First-principles data

ωB97M-V/C-PCM//B3LYP-D4 run on aqueous-phase silicon–nitrogen bond scission by two HF in silicon nitride modeled as the Si(NH2)F2-N(SiH3)2 cluster, 3 more waters included explicitly, 1 mol dm⁻³ etchant with its components already associated, proceeds associatively (remark: this method missed its lab check; the change with temperature is unreliable; rough, as its top isn't a saddle; ωB97M-V's Si-N barriers are far below those from measured etch rates) finished: log10 of the reaction rate per bond in 1/s from the Eyring equation at 80 °C with the preassociated etchant complex at 1 M = 5.0
ωB97M-V/C-PCM//B3LYP-D4 run on rupture of the Si–Br bond of the post-halogen-etch silicon model cluster Si(SiH3)3–Br by H3PO4(aq), 3 additional explicit water molecules, 1 M etchant, associative mechanism (remark: this method missed its lab check; the change with temperature is unreliable) finished: log10 of the Eyring rate constant per bond (s⁻¹) at 80 °C and 1 M etchant = 7.9, log10 of the Eyring rate constant per bond (s⁻¹) at 160 °C and 1 M etchant = 7.1
PBE0-D3(BJ)/SMD//B3LYP-D4 run on breaking of the Ga-O bond in a cluster model of Ga2O3, Ga(OH)F(H2O)-OGa(OH)2(H2O), by aqueous H2O2 along a pathway that preserves the latter's O-O bond, 3 extra explicit H2O, [etchant] = 1 M, incoming ligand coordinates to the metal first (remark: this method missed its lab check; the change with temperature is unreliable; the metal has fewer neighbors than in many solids, so may react far more easily than its film; the metal may hold too few waters; ωB97M-V's barriers on metals are below measured ones; forms with a further bridge, which can be much lower, were left out) finished: log10 of the Eyring rate constant per bond (s⁻¹) at 80 °C and 1 M etchant = 7.1
PBE0-D3(BJ)/SMD//B3LYP-D4 run on zirconium silicate model compound SiF3-OZr(OH)3 undergoing Si–O cleavage by H3PO4 in aqueous medium, 3 additional explicit water molecules, 1 M etchant, associative mechanism (remark: this method missed its lab check; the change with temperature is unreliable; rough, as its top isn't a saddle; the metal has fewer neighbors than in many solids, so may react far more easily than its film; the metal may hold too few waters; forms with a further bridge, which can be much lower, were left out) finished: log10 of the Eyring rate constant per bond (s⁻¹) at 80 °C and 1 M etchant = 4.2, log10 of the Eyring rate constant per bond (s⁻¹) at 160 °C and 1 M etchant = 6.0
r²SCAN-D4/SMD//B3LYP-D4 run on the aqueous cleavage of the Si-N bond of Si(OH)3-N(CH3)SiH3 (a cluster model of SiCN) by acid hydrolysis with H3O⁺, 3 further explicit waters, etchant at 1 mol/L, associative path (remark: this method missed its lab check; the change with temperature is unreliable; ωB97M-V's Si-N barriers are far below those from measured etch rates) finished: log10 of the Eyring rate constant per bond (s⁻¹) at 80 °C and 1 M etchant = 6.6, log10 of the Eyring rate constant per bond (s⁻¹) at 160 °C and 1 M etchant = 5.9
ωB97M-V/C-PCM//B3LYP-D4 run on HCl-induced Ti–O bond scission in TiF3-OSi(OH)3 (a cluster representing titanium silicate) in water, route starting with metal binding of the new group, in 1 M pre-associated etchant with 3 extra explicit solvent waters (remark: this method missed its lab check; the change with temperature is unreliable; rough, as its top isn't a saddle; the metal has fewer neighbors than in many solids, so may react far more easily than its film; the metal may hold too few waters; ωB97M-V's barriers on metals are below measured ones; forms with a further bridge, which can be much lower, were left out) finished: log10 of the reaction rate per bond in 1/s from the Eyring equation at 80 °C with the preassociated etchant complex at 1 M = 5.7
LC-ωPBE-D3(BJ)/SMD//B3LYP-D4 run on HCl-mediated In–N bond scission in the InN model cluster InF2(H2O)-NHIn(OH)2(H2O) in water, route starting with metal binding of the new group, in 1 M pre-associated etchant with 3 extra explicit solvent waters (remark: this method missed its lab check; the change with temperature is unreliable; the metal has fewer neighbors than in many solids, so may react far more easily than its film; the metal may hold too few waters; ωB97M-V's barriers on metals are below measured ones; forms with a further bridge, which can be much lower, were left out) finished: log10 of the reaction rate per bond in 1/s from the Eyring equation at 80 °C with the preassociated etchant complex at 1 M = 1.3
ωB97M-V/C-PCM//B3LYP-D4 run on the aqueous cleavage of the Si-Si bond of SiHF2-SiH3 (a cluster model of silicon) by HF with H3O⁺, 3 further explicit waters, etchant at 1 mol/L, its parts already together, associative path (remark: this method missed its lab check; the change with temperature is unreliable) finished: log10 of the reaction rate per bond in 1/s from the Eyring equation at 80 °C with the preassociated etchant complex at 1 M = -9.0
LC-ωPBE-D3(BJ)/SMD//B3LYP-D4 run on aqueous cleavage of the Si-O bond of Si(CH3)2-O in the ring Si(CH3)2O(SiH2O) (a cluster model of a low-k organosilicate) by water, associative mechanism, in pure water, 3 extra water molecules treated explicitly (remark: this method missed its lab check; the change with temperature is unreliable) finished: log10 of the Eyring rate constant per bond (s⁻¹) in pure water at 80 °C = 3.2, log10 of the Eyring rate constant per bond (s⁻¹) in pure water at 160 °C = 3.4
r²SCAN-D4/SMD//B3LYP-D4 run on OH⁻-induced splitting of Zr(OH)3-OZr(OH)3 (ZrO2 model cluster) at its Zr–O bond under aqueous conditions, 4 extra explicit H2O, [etchant] = 1 M, hydrolysis pathway (remark: this method missed its lab check; the change with temperature is unreliable; the metal has fewer neighbors than in many solids, so may react far more easily than its film; the metal may hold too few waters; ωB97M-V's barriers on metals are below measured ones; forms with a further bridge, which can be much lower, were left out) finished: log10 of the Eyring rate constant per bond (s⁻¹) at 80 °C and 1 M etchant = 7.0
LC-ωPBE-D3(BJ)/SMD//B3LYP-D4 run on HCl-mediated Y–O bond scission in the Y2O3 model cluster YCl2(H2O)-OY(OH)2(H2O) in water, route starting with metal binding of the new group, in 1 M pre-associated etchant with 3 extra explicit solvent waters (remark: this method missed its lab check; the change with temperature is unreliable; the metal has fewer neighbors than in many solids, so may react far more easily than its film; the metal may hold too few waters; ωB97M-V's barriers on metals are below measured ones; forms with a further bridge, which can be much lower, were left out) finished: log10 of the reaction rate per bond in 1/s from the Eyring equation at 80 °C with the preassociated etchant complex at 1 M = 5.8
r²SCAN-D4/SMD//B3LYP-D4 run on H3PO4-mediated Si–O bond scission in the SiGe model cluster SiH(GeH3)2-OH in water, microsolvated by 3 additional H2O, c(etchant) = 1 mol/L, direct path without an adduct (remark: this method missed its lab check; the change with temperature is unreliable) finished: log10 of the Eyring rate constant per bond (s⁻¹) at 80 °C and 1 M etchant = 3.0, log10 of the Eyring rate constant per bond (s⁻¹) at 160 °C and 1 M etchant = 3.0
PBE0-D3(BJ)/SMD//B3LYP-D4 run on reaction of Si(CH3)(OH)2–NHSiH3 (model compound for SiCN) with H3PO4 and the H3O⁺ ion that cleaves the Si–N linkage in water, 3 more waters included explicitly, 1 mol dm⁻³ etchant with its components already associated, proceeds associatively (remark: this method missed its lab check; the change with temperature is unreliable; ωB97M-V's Si-N barriers are far below those from measured etch rates) finished: log10 of the reaction rate per bond in 1/s from the Eyring equation at 80 °C with the preassociated etchant complex at 1 M = 5.3, log10 of the reaction rate per bond in 1/s from the Eyring equation at 160 °C with the preassociated etchant complex at 1 M = 4.5
PBE0-D3(BJ)/SMD//B3LYP-D4 run on the aqueous cleavage of the Zr-O bond of Zr(OH)F2-OZr(OH)3 (a cluster model of ZrO2) by acid hydrolysis with H3O⁺, 3 further explicit waters, etchant at 1 mol/L, hydrolysis (remark: this method missed its lab check; the change with temperature is unreliable; the metal has fewer neighbors than in many solids, so may react far more easily than its film; the metal may hold too few waters; ωB97M-V's barriers on metals are below measured ones; forms with a further bridge, which can be much lower, were left out) finished: log10 of the Eyring rate constant per bond (s⁻¹) at 80 °C and 1 M etchant = 5.3, log10 of the Eyring rate constant per bond (s⁻¹) at 160 °C and 1 M etchant = 6.7
LC-ωPBE-D3(BJ)/SMD//B3LYP-D4 run on the aqueous cleavage of the Si-N bond of Si(OH)3-NHSiH3 (a cluster model of silicon nitride) by acid hydrolysis with H3O⁺, 6 further explicit waters, etchant at 1 mol/L, associative path (remark: this method missed its lab check; the change with temperature is unreliable; ωB97M-V's Si-N barriers are far below those from measured etch rates) finished: log10 of the Eyring rate constant per bond (s⁻¹) at 80 °C and 1 M etchant = 5.1, log10 of the Eyring rate constant per bond (s⁻¹) at 160 °C and 1 M etchant = 4.6
ωB97M-V/C-PCM//B3LYP-D4 run on SiH(NH2)2-H + HO2⁻ reaction in water oxidizing the Si-H bond (cluster model of hydrogen-rich nitride or polysilazane), explicit solvation by 3 extra waters, 1 molar etchant, oxidation in more than one elementary step (remark: this method missed its lab check; the change with temperature is unreliable; probably overstates the barrier, as another protonated group would leave first; probably too high, as this functional overestimates saddles with a long O-O bond) finished: log10 of the Eyring rate constant per bond (s⁻¹) at 80 °C and 1 M etchant = 0.5
LC-ωPBE-D3(BJ)/SMD//B3LYP-D4 run on aqueous cleavage of the Si-Si bond of SiH2(NH2)-SiH3 (a cluster model of silicon-rich nitride) by OH⁻, 3 additional explicit water molecules, 1 M etchant, associative mechanism (remark: this method missed its lab check; the change with temperature is unreliable) finished: log10 of the Eyring rate constant per bond (s⁻¹) at 80 °C and 1 M etchant = 4.6
ωB97M-V/C-PCM//B3LYP-D4 run on aqueous oxidation of the Si-H bond of Si(OSiH3)(SiH3)2-H (a cluster model of silicon's native oxide) by H2O2 with F⁻, microsolvated by 3 additional waters, 1 M etchant with its components preassociated, oxidation via a stepwise route (remark: this method missed its lab check; the change with temperature is unreliable) finished: log10 of the reaction rate per bond in 1/s from the Eyring equation at 80 °C with the preassociated etchant complex at 1 M = -2.3
PBE0-D3(BJ)/SMD//B3LYP-D4 run on aqueous-phase Si-N cleavage by HF + H3PO4 in Si(OH)2F-NHSiH3 (SiN cluster model), 3 more waters included explicitly, 1 mol dm⁻³ etchant with its components already associated, proceeds associatively (remark: this method missed its lab check; the change with temperature is unreliable; ωB97M-V's Si-N barriers are far below those from measured etch rates) finished: log10 of the reaction rate per bond in 1/s from the Eyring equation at 80 °C with the preassociated etchant complex at 1 M = 3.8, log10 of the reaction rate per bond in 1/s from the Eyring equation at 160 °C with the preassociated etchant complex at 1 M = 3.3
LC-ωPBE-D3(BJ)/SMD//B3LYP-D4 run on OH⁻-induced splitting of TaO(OH)2-OTaO(OH)2 (Ta2O5 model cluster) at its Ta–O bond under aqueous conditions, no additional explicit H2O molecules, 1 mol/L etchant, hydrolytic route (remark: this method missed its lab check; the change with temperature is unreliable; rough, as its top isn't a saddle; the metal has fewer neighbors than in many solids, so may react far more easily than its film; the metal may hold too few waters; with so few waters the barrier may be far off; ωB97M-V's barriers on metals are below measured ones; forms with a further bridge, which can be much lower, were left out) finished: log10 of the Eyring rate constant per bond (s⁻¹) at 80 °C and 1 M etchant = 2.0
r²SCAN-D4/SMD//B3LYP-D4 run on cleavage by HF with HCl of the Si–O bond of Si(NH2)(OH)2–OSiH3, a silicon oxynitride cluster, in aqueous medium, 3 more waters included explicitly, 1 mol dm⁻³ etchant with its components already associated, proceeds associatively (remark: this method missed its lab check; the change with temperature is unreliable; probably overstates the barrier, as another protonated group would leave first) finished: log10 of the reaction rate per bond in 1/s from the Eyring equation at 80 °C with the preassociated etchant complex at 1 M = 6.7
r²SCAN-D4/SMD//B3LYP-D4 run on aqueous cleavage of the Si-H bond of SiH-H on an edge of a ten-atom cage cut from silicon and capped with H, as on a (100) face (a cluster model of silicon) by F⁻ with NH4⁺, explicit solvation by 3 extra waters, 1 molar etchant in preassociated form, direct channel, not via an adduct (remark: this method missed its lab check; the change with temperature is unreliable; a lower path may exist) finished: log10 of the reaction rate per bond in 1/s from the Eyring equation at 80 °C with the preassociated etchant complex at 1 M = -1.2
r²SCAN-D4/SMD//B3LYP-D4 run on the aqueous cleavage of the Ge-O bond of Ge(OH)F2-OSiH3 (a cluster model of SiGe's oxide) by HF with H3O⁺, 3 further explicit waters, etchant at 1 mol/L, its parts already together, associative path (remark: this method missed its lab check; the change with temperature is unreliable) finished: log10 of the reaction rate per bond in 1/s from the Eyring equation at 80 °C with the preassociated etchant complex at 1 M = 6.5
PBE0-D3(BJ)/SMD//B3LYP-D4 run on aqueous cleavage of the Si-O bond of Si(OH)3-OPO(OH)2 (a cluster model of phosphosilicate glass) by F⁻ with NH4⁺, 3 more waters included explicitly, 1 mol dm⁻³ etchant with its components already associated, proceeds associatively (remark: this method missed its lab check; the change with temperature is unreliable) finished: log10 of the reaction rate per bond in 1/s from the Eyring equation at 80 °C with the preassociated etchant complex at 1 M = 6.6